orthorhombic GeMoSi₇W₃ [Pmm2], neutral Ge-on-Si antisite (site 1 of 5), 24-atom cell | PBE | density of electronic states g(E) within roughly 0.4 eV on either side of the Fermi level 0.142 states/eV per atom